We ran RPBE on Sb diffusion along the (11-22)[1-100] symmetric tilt grain boundary in hcp Ru (remark: the same calculation in r2SCAN missed its lab check) and found that its segregation energy from its most stable site in bulk Ru (negative if bound) is -0.50 eV.